Calculated properties

Y2HfO5 [C2/c]
functional: r²SCAN
mean distance between the yttrium site and the 6 closest atoms: 2.304 angstrom

YAlN2 [P2/m]
functional: GGA-PBEsol
mean distance between the yttrium site and the 6 closest atoms: 2.338 angstrom

Sc3In2YN6 [P2/m]
functional: r²SCAN
mean distance between the yttrium site and the 6 closest atoms: 2.330 angstrom

yttrium orthovanadate (YVO4) [P2/c]
functional: HSE
mean distance between the yttrium site and the 6 closest atoms: 2.370 angstrom

YInF4 [C2/c]
functional: r²SCAN
mean distance between the yttrium site and the 6 closest atoms: 2.182 angstrom

Y2AlGaN4 [C2/m]
functional: r²SCAN
mean distance between the yttrium site and the 6 closest atoms: 2.356 angstrom

Ba2Ag5YSe5S [Cm]
functional: r²SCAN
mean distance between the yttrium site and the 6 closest atoms: 2.884 angstrom

yttrium orthoaluminate (YAlO3) [P21/m]
functional: HSE
mean distance between the yttrium site and the 6 closest atoms: 2.268 angstrom